First-principles data

Calculations on Ga2 Ge5 Rh3 (Fmm2) with r2SCAN yield a net moment of 0.00 μB per atom.
With PBE, we obtain for Y2RuPd (Fm-3m) a net moment of 0.00 μB per atom.
Calculations on SiO2: α-quartz with 1 N and 2 Si added, and 1 O removed, in charge state −1, structure 1e2bec with r2SCAN yield an energy from the start of -1.88 eV.
With VASP (PBE), we obtain for the Si(111) surface with 2/3 ML CF3 and 1/3 ML H at a strain of −2% a grafting energy of 0.617 eV per site and an ionisation potential of 6.16 eV.
Calculations on CrFeP2 (P21/m) with r2SCAN yield a density of 5.75 g/cm³, an energy above competing phases of 73 meV/atom, a cohesive energy of 4.17 eV/atom and a states at Fermi level of 0.42 per eV per atom.
With HSE06+D3, we obtain for C2 Cs1 K1 Mg1 O6 (R-3m) a theoretical band gap of 5.91 eV.
Calculations on B6 Ga3 Mg4 (R-3m) with r2SCAN yield a density of 3.92 g/cm³, an energy above competing phases of 43 meV/atom, a cohesive energy of 4.16 eV/atom and a states at Fermi level of 0.23 per eV per atom.
With r2SCAN+rVV10, against HSE06's band edges, we obtain for a substitutional thallium impurity at the lead site (Tl_Pb) in I6 Pb1 Th1 (P2_1/m) a defect's donor level, below the conduction-band bottom of 3.01 eV, a defect's acceptor level, above the valence-band top of 0.65 eV and a defect's deepest level, from the nearer band edge of 0.65 eV.
With B3LYP-D3(BJ) saddle energies with OrbMol vibrations in transition-state theory, we obtain for GeH2Me(OMe), 250 °C a log10 of the selectivity for oxide of 2.48.
With Slack's formula on r2SCAN's elastic constants, we obtain for beta-TaON (P2_1/c) a lattice thermal conductivity at 300 K by Slack's formula of 16.3 W/(m K).
With our DFT code (r2SCAN), we obtain for WS2 with 20% MoS2, doped with 10^20.6 cm⁻³ Nb, grown at 1000 °C with anion share 0.8 a log10 of the holes per cm³ of 20.60 and a supersaturation of -0.153 eV.
With r2SCAN+D4, we obtain for Cl1 N1 Zr1 (P-3m1) a density of 3.91 g/cm³ and an energy above competing phases of 293 meV/atom.
With PBE, we obtain for a (103)-oriented B2 Be1 Pt2 surface (I4/mmm) a work function of 4.76 eV.
Calculations on the Cu Σ5(210) STGB with B–Nb co-segregation with our DFT code (PBE) yield a boundary energy of -0.861 J/m², a work of separation of 3.09 J/m² and a boundary expansion of 0.945 Å.
Calculations on F on diamond (111) at +2% strain with our DFT code (r2SCAN) yield an ionisation potential of 7.99 eV and an electron affinity of 3.74 eV.
With r2SCAN+U, we obtain for Ba1 Gd2 Ni1 O5 (Immm) a largest atomic moment of 6.86 μB, a magnetisation of 0.00 T and a lead of parallel spins over the best other order of -22 meV per magnetic atom.